| Crystal | Case | Theory | Remark | Work function of the uncoated surface [eV] |
|---|---|---|---|---|
| unmodified copper (110) | ordered monolayer of the thiol C12H26S (R-SH → RS* + ½ H2, R = dodecyl), 1-molecule cell, 5.58 molecules/nm² | r2SCAN+rVV10 on rev-vdW-DF2 geometries | not checked against measurements | 4.55 |
| unmodified iridium (111) | ordered monolayer of the phosphonic acid C12H24F3O3P (R-PO(OH)2 → RPO3H* + ½ H2, R = 12,12,12-trifluorododecyl), 1-molecule cell, 3.14 molecules/nm² | BEEF-vdW on rev-vdW-DF2 geometries | not checked against measurements | 5.72 |